formula & symmetry & system & functional & remark & result \\
\hline
alpha-Al2O3 & R-3c, no. 167 & C on the O site (C(O)), charge -1, spin 1/2, about C2 symmetry, nucleus: O with 4 Al at 1.80 to 2.09 Å, 2.64 Å from the atom with the most spin, mean of 2 alike & DD-PBE0 on HSE06 geometries & the sign means little, as η is near 1 & nuclear quadrupole coupling constant of ¹⁷O -1.97 MHz \\
4H-SiC & P63mc, no. 186 & Si antisite on the C site (Si(C)), 4H polytype, charge +1, spin 1/2, on the quasi-cubic site of C, about C1 symmetry, nucleus: C with 4 Si at 1.85 to 1.90 Å, 3.18 Å from the atom with the most spin & HSE06 & - & isotropic HFCC for ¹³C 4.34 MHz; ¹³C anisotropic hyperfine parameter b (A∥ = a + 2b) 3.70 MHz; Voronoi spin population of the atom 0.031 electrons; Ns↑ − Ns↓ in the atom's PAW sphere 0.001 electrons; atomic p spin population ρp (PAW sphere) 0.019 electrons \\
fluorinated silicate glass (SiOF) containing 7 at.% F (Si36F8O68 cell) & - & reaction Si-F + HBr → Si-Br + HF of one molecule with one Si-F bond, at the bond with the lowest TS energy found & PBE0-D3(BJ) on r2SCAN+rVV10 geometries & barely checked against measurements; the glass is a bond-switching model; probably about 0.2 eV too low, to judge by coupled cluster on molecules & Ea (from the molecule's lowest state next to the bond) 1.89 eV \\
the aqueous cleavage of the Si-O bond of Si(OH)-O at a corner of the cube Si8O12, whose other corners bear H (a cluster model of SiO2) by HF & - & 3 further explicit waters, etchant at 1 mol/L, associative path & ωB97M-V/C-PCM//B3LYP-D4 & this method missed its lab check & ΔG‡(25 °C, largest rise from reactants or any earlier minimum) 65.6 kJ/mol; per-bond log10 TST rate (rate in s⁻¹) for 1 M etchant at T = 25 °C 1.3 \\
non-crystalline In–Ga–Zn oxide with [In]:[Ga]:[Zn] = 5:1:3 & - & O atom (bonded to 2 In and 1 Zn at 1.91 to 2.09 Å), non-defective cell, melt-quench realization 4 & LAK on r2SCAN geometries & such values missed their lab check; a learned potential made the glass & electric quadrupole coupling constant C_Q of the O-17 nucleus 3.80 MHz \\
vitreous La2O3 & - & reaction La-O + HF → La-F + H-O of one molecule with one La-O bond, one typical site: 2.46 Å bond, attacked La with 7 O neighbors, leaving O with 4 La neighbors, angles to the bond 104°, 106° and 135° & r2SCAN on r2SCAN+rVV10 geometries & the same calculation in r2SCAN+rVV10 missed its lab check on reaction energies; a learned potential made the glass; other bonds change too; the search is unsure in glasses with a metal; the molecule falls apart with no barrier & energy of reaction from the separated gas molecule and glass, negative when energetically favored -1.49 eV \\
clean Ru(0001) surface & - & reaction Ru(EtCp)(dmpd) → C14H19Ru* + H* (by C-H scission; Ru(EtCp)(dmpd) = (2,4-dimethylpentadienyl)(ethylcyclopentadienyl)ruthenium) at a full inhibitor layer of pyridine (bound by pyridine → pyridine*; 2.5 per nm²), lateral cell area 1.57 nm², under 10 Pa of gas & transition-state theory on optB88-vdW//r2SCAN+rVV10 & not checked against measurements; assumes that the H is carried off; with estimated vibrations & log10 of the net turnover frequency in s⁻¹ at 150 °C, neglecting competing reactions -14.3; log10 of the net turnover frequency in s⁻¹ at 250 °C, neglecting competing reactions -11.8; log10 of the net turnover frequency in s⁻¹ at 350 °C, neglecting competing reactions -10.0 \\
clean Rh(111) surface & - & surface Rh atom (bonded to 9 Rh, and to O and C of the adsorbate; level with the adsorbate-free surface's top heavy atom) beside the adsorbed product of the step CoCp(CO)2 → Co(C5H5)(CO)* + CO*, adsorption density 1.01 nm⁻² & r2SCAN ΔSCF on r2SCAN+rVV10 geometries & its lab check passed, but had no case like this; the product may have lower forms & Rh 3d5/2 BE (vs. EF, one-point calibration to experiment) 307.04 eV; rhodium 3d5/2 core-electron binding energy shift (ΔCEBE) from the same level in the substrate -0.18 eV; initial-state part of BE(Rh 3d5/2) − BE(substrate Rh 3d5/2) -0.24 eV; core-hole screening contribution to the Rh 3d5/2 BE shift relative to the substrate signal 0.06 eV \\
W & Im-3m & W vacancy, in a larger cell of 250 sites & RPBE & the same calculation in r2SCAN missed its lab check on diffusion in compounds, but not in pure metals & formation energy E_f 3.19 eV \\
first transition state in the aqueous cleavage of the Si-N bond of Si(NH2)3-N(SiH3)2 (a cluster model of silicon nitride) by NH2OH (by its O) & - & 3 further explicit waters, etchant at 1 mol/L, associative path; at this point: Si-O forms & B3LYP-D4/C-PCM & - & Si–N distance to the leaving group 1.751 Å; modulus of the imaginary frequency ωi 83 cm^-1; length of the partially formed Si-O bond 2.687 Å; angle between the incoming and leaving groups at the reaction center 173 deg \\
adsorbed OSiO on the Ni-terminated (100) surface of δ-Ni2Si (axis convention b < a < c) & - & - & optB88-vdW//rev-vdW-DF2 & the same calculation in rev-vdW-DF2 missed its lab check & ΔE_form with H2O, SiH4 and H2 gases as the energy reference -1.88 eV \\
gas-phase dissociative ionization e⁻ + AlF3(thf) → AlF2(thf) + F⁺ + 2 e⁻ & - & thf: tetrahydrofuran & PBE0-D3(BJ)//ωB97X-D3(BJ) & not checked against measurements & thermodynamic threshold (T = 0 K) 24.34 eV \\
isolated copper adatom on an unsupported phosphorene monolayer & - & - & rev-vdW-DF2 & not checked against measurements & neutral defect formation energy referenced to fcc Cu 1.31 eV \\
an isolated pair of neutral Cr and La atoms & - & lowest electronic state found, relative to the separate atoms & scalar-relativistic ωB97M-V & not checked against measurements & interaction energy at a separation of 0.7 Å 636.1 eV; interaction energy at a separation of 0.8 Å 390.4 eV; interaction energy at a separation of 0.9 Å 237.5 eV; interaction energy at a separation of 1 Å 144.3 eV; interaction energy at a separation of 1.1 Å 89.69 eV; interaction energy at a separation of 1.2 Å 56.42 eV \\
gas-phase reaction [In(vinyl)3]2 → 2 In(vinyl)3 & - & - & PBE0-D3(BJ) & not checked against measurements & dissociation enthalpy (T = 298 K) 80.5 kJ/mol; reaction entropy change at 298 K, 1 bar 189 J/(mol K) \\
rutile TiO2/GeO2 (001) superlattice & - & 1 and 3 cation planes in turn, stress-free, space group Cmmm & GGA-PBEsol & not checked against measurements & lowest zone-center optical phonon frequency of the 12-atom cell without LO-TO splitting 114 cm^-1; ω_max(Γ) (optical modes, 12-atom cell, no LO-TO splitting) 809 cm^-1 \\
gaseous SnH3F⁻ & - & doublet, anion of: fluorotrihydridotin & ωB97X-D3(BJ) & - & ZPE correction 0.506 eV; ω_min (harmonic) 298 cm^-1; highest normal-mode frequency (harmonic) 1777 cm^-1 \\
a-HfO2 slab with 6.7 surface OH per nm² & - & MoCl5 adsorbed on a full inhibitor layer of aniline (bound by aniline + OH* → C6H6N* + H2O; 4.2 per nm²), 1.19 nm² surface unit cell & r2SCAN+rVV10 & not checked against measurements; one patch of a glass that a learned potential made; the adsorbed precursor is ionized, so this holds only at about one per cell & molecular adsorption energy (negative if bound) -0.94 eV \\
amorphous In-Ga-Zn oxide (In:Ga:Zn = 4:1:1) & - & O atom (neighbours Zn at 1.97 Å (which has 4 O), Zn at 2.08 Å (5 O), In at 2.12 Å (5 O), In at 2.21 Å (6 O)), defect-free, quenched sample 4 & r2SCAN ΔSCF & not checked against measurements; a learned potential made the glass & ΔBE(O 1s) relative to the O mean in the defect-free film -0.19 eV \\
Cu2O(100) model of the Cu native oxide, with 5.6 bridging OH sites per nm² & - & reaction OH* + Hacac → acac* + H2O (Hacac = acetylacetone (enol)), 1.43 nm² surface unit cell & HSE06-D3(BJ)//r2SCAN+rVV10 & r2SCAN+rVV10 missed its lab check on barriers & ΔE‡ (from the adsorbed state) 1.03 eV; apparent activation energy relative to the separated reactants 0.12 eV \\
F-43m phase of InAs with Te-for-As substitution at 6.25% of the As positions (doping level 1.1×10²¹ cm⁻³) & - & periodically arranged neutral impurities, cell dimensions from r2SCAN+rVV10 for the undoped crystal, no spin-orbit interaction & LAK on r2SCAN geometries & the same calculation in HSE06 missed its lab check & calculated doping-induced band gap change between the host-like band edges 0.059 eV \\
amorphous oxide of In and Ga in the atomic ratio 1:5 & - & O atom (neighbours Ga at 1.83 Å (which has 4 O), Ga at 2.01 Å (5 O), In at 2.24 Å (5 O); 3.27 Å from the defect) at an O vacancy (charge 0; the missing O was bonded to 2 In and 2 Ga; nearest metals In at 2.0 Å, In at 2.0 Å, Ga at 2.1 Å, Ga at 2.5 Å and Ga at 3.1 Å) & r²SCAN & such values missed their lab check; a learned potential made the glass & electric quadrupole coupling constant C_Q of the O-17 nucleus -4.75 MHz; EFG asymmetry parameter η 0.79 \\
polar o-phase HfO2 with Si on 6.25% of cation sites, the dopants occupying neighbouring cation planes one after another, perpendicular to the Pca2_1 c axis & - & polar–spacer layer exchange pathway, uniform ferroelectric switching in a Hf30Si2O64 supercell at zero stress & r2SCAN+rVV10 & - & average anion displacement relative to the cations 0.489 Å; effective charge per anion over the polarization reversal path -1.94 e \\
crystalline ZrF4 & C2/c & etch reaction ZrF4(s) + 2 HBr(g) → ZrF2Br2(g) + 2 HF(g) & HSE06-D3(BJ)//r2SCAN+rVV10 & only r2SCAN+rVV10 has a lab check's verdict & energy change of the overall reaction per etched atom 2.52 eV \\